{"formula": "SrAuAl4Ge2", "sg": "R-3m", "xc": "DFT (r2SCAN)", "magnitude of the Au quadrupole coupling constant [MHz]": 105, "highest nuclear quadrupole resonance frequency of gold [MHz]": 52.3}
{"formula": "BaAuZn2Al", "sg": "Imm2", "xc": "DFT (r2SCAN)", "magnitude of the Au quadrupole coupling constant [MHz]": 194, "highest nuclear quadrupole resonance frequency of gold [MHz]": 98.7}
{"formula": "Na2IrH2F8", "sg": "C2/m", "xc": "DFT (r2SCAN)", "magnitude of the Ir quadrupole coupling constant [MHz]": 707, "highest nuclear quadrupole resonance frequency of iridium [MHz]": 353}
{"formula": "YRh2Au", "sg": "P4/mmm", "xc": "DFT (r2SCAN)", "magnitude of the Au quadrupole coupling constant [MHz]": 194, "highest nuclear quadrupole resonance frequency of gold [MHz]": 97.0}
{"formula": "Tl2NiI2Cl2", "sg": "Fmmm", "xc": "r2SCAN+U+rVV10", "magnitude of the Cl quadrupole coupling constant [MHz]": 17.3, "highest nuclear quadrupole resonance frequency of chlorine [MHz]": 9.00}
{"formula": "Ca2HgOsO6", "sg": "R3", "xc": "DFT (r2SCAN)", "magnitude of the Os quadrupole coupling constant [MHz]": 452, "highest nuclear quadrupole resonance frequency of osmium [MHz]": 244}
{"formula": "CaRuIrP2", "sg": "I-4m2", "xc": "DFT (r2SCAN)", "magnitude of the Ru quadrupole coupling constant [MHz]": 27.1, "highest nuclear quadrupole resonance frequency of ruthenium [MHz]": 8.12, "electric field gradient V_zz at Ir [×10²¹ V/m²]": 0.69, "EFG asymmetry parameter η at the Ir site": 0.00, "magnitude of the Ir quadrupole coupling constant [MHz]": 13.7, "highest nuclear quadrupole resonance frequency of iridium [MHz]": 6.84}
{"formula": "RbHgI", "sg": "P4/nmm", "xc": "r2SCAN+rVV10", "magnitude of the Hg quadrupole coupling constant [MHz]": 13.8, "highest nuclear quadrupole resonance frequency of mercury [MHz]": 6.88}
{"formula": "KAuS", "sg": "Cmcm", "xc": "r2SCAN+rVV10", "magnitude of the Au quadrupole coupling constant [MHz]": 716, "highest nuclear quadrupole resonance frequency of gold [MHz]": 358}
{"formula": "ScIrO4", "sg": "P21/c", "xc": "DFT (r2SCAN)", "magnitude of the Ir quadrupole coupling constant [MHz]": 341, "highest nuclear quadrupole resonance frequency of iridium [MHz]": 193}
{"formula": "CaIr3B2", "sg": "P6/mmm", "xc": "DFT (r2SCAN)", "magnitude of the Ir quadrupole coupling constant [MHz]": 138, "highest nuclear quadrupole resonance frequency of iridium [MHz]": 71.0, "electric field gradient V_zz at B [×10²¹ V/m²]": 0.18, "magnitude of the B quadrupole coupling constant [MHz]": 0.173, "highest nuclear quadrupole resonance frequency of boron [MHz]": 0.086}
{"formula": "FeSnIrO6", "sg": "P-31c", "xc": "r2SCAN+U", "magnitude of the Ir quadrupole coupling constant [MHz]": 193, "highest nuclear quadrupole resonance frequency of iridium [MHz]": 96.6}
{"formula": "SrAuAl", "sg": "P4/nmm", "xc": "DFT (r2SCAN)", "magnitude of the Au quadrupole coupling constant [MHz]": 33.2, "highest nuclear quadrupole resonance frequency of gold [MHz]": 16.6}
{"formula": "Sc8Ru2Au", "sg": "Imm2", "xc": "DFT (r2SCAN)", "magnitude of the Au quadrupole coupling constant [MHz]": 145, "highest nuclear quadrupole resonance frequency of gold [MHz]": 72.8}
{"formula": "CaIrGaSn", "sg": "Cmc21", "xc": "DFT (r2SCAN)", "magnitude of the Ir quadrupole coupling constant [MHz]": 168, "highest nuclear quadrupole resonance frequency of iridium [MHz]": 90.5}
{"formula": "CoRh6Ir", "sg": "P4/mmm", "xc": "DFT (r2SCAN)", "magnitude of the Ir quadrupole coupling constant [MHz]": 54.1, "highest nuclear quadrupole resonance frequency of iridium [MHz]": 27.0}